Q: What does PET-OMat-S (machine-learned potential) give for K₂CrH₅ (P4/mmm) (remark: not the ground state)?
A: The single-crystal elastic constant C44 is 12.02 GPa, the highest Γ-point phonon frequency of the simulation cell is 1505 cm-1, the Poisson's ratio (Voigt–Reuss–Hill average) is 0.229, the polycrystalline P-wave velocity is 4.632 km/s, the transverse elastic wave velocity in the polycrystal is 2.747 km/s and the Debye temperature ΘD from the average sound velocity is 357.4 K.

Q: What does r2SCAN give for Ti₄SnPN₂ (P6̄m2)?
A: The density of states within about 0.2 eV of the Fermi energy is 0.528 states/eV per atom.

Task: estimate the PBEsol result for barium titanium sulfide (R3̄c).
Answer: highest Γ-point phonon frequency of the simulation cell 423.6 cm-1

Q: What does PBEsol give for LaPt₂Cd₂ (I4/mmm) (remark: without LO-TO splitting)?
A: The highest Γ-point phonon frequency is 161 cm-1.

Task: estimate the PBEsol result for Pd3Sn2S2 (R-3m).
Answer: V/N 18.8 Å^3/atom

Q: What does PBEsol give for CaRu₂Ga₃ (P6/mmm)?
A: The minimum optical phonon frequency ω_min at the Γ point (imaginary modes negative) is 90.40 cm-1, the ab-plane electron-phonon resistivity at 300 K is 89.50 uOhm cm, the phonon-limited electrical resistivity ρc at 300 K is 23.32 uOhm cm, the total EPC strength λ is 0.433 and the electronic mean free path at T = 300 K is 4.713 nm.

Task: estimate the PBEsol result for Sr8IrRu3 (Pm-3m).
Answer: bulk modulus K 37 GPa

Q: What does PBEsol give for AgSnSb (P3m1)?
A: The bulk modulus K is 67 GPa.